Q: What does r2SCAN meta-GGA give for ZrZnGa6 (Cmmm)?
A: The states at the Fermi level is 0.32 per eV per atom.

Task: estimate the r2SCAN meta-GGA result for Ba2InGe2 (P4/mbm, #127).
Answer: states at the Fermi level 0.55 per eV per atom

Task: estimate the r2SCAN meta-GGA result for Sc2MgGa9 (P4/mmm, #123).
Answer: states at the Fermi level 0.41 per eV per atom

Q: What does r2SCAN+rVV10 give for La2YP3 (I4/mmm, #139)?
A: The states at the Fermi level is 0.038 per eV per atom.

Q: What does r2SCAN+rVV10 give for K3SnAs3 (Cm, #8)?
A: The states at the Fermi level is 0.12 per eV per atom.

Q: What does r2SCAN meta-GGA give for Ni3GeSe5 (P2/m, #10)?
A: The states at the Fermi level is 0.27 per eV per atom.

Q: What does r2SCAN meta-GGA give for Pt2ZnAl (P4/mmm, #123)?
A: The states at the Fermi level is 0.22 per eV per atom.

Q: What does r2SCAN meta-GGA give for AlZr4Se8 (F-43m, #216)?
A: The states at the Fermi level is 0.38 per eV per atom.

Q: What does r2SCAN meta-GGA give for GdCo2B2 (I4/mmm, #139)?
A: The states at the Fermi level is 0.33 per eV per atom.

Q: What does r2SCAN meta-GGA give for Ca2PdAuAl4 (Amm2, #38)?
A: The states at the Fermi level is 0.36 per eV per atom.

Q: What does r2SCAN meta-GGA give for Sc3MgN (Pm-3m, #221)?
A: The states at the Fermi level is 0.77 per eV per atom.

Q: What does r2SCAN meta-GGA give for VCoNiIr (Pmmm)?
A: The states at the Fermi level is 0.46 per eV per atom.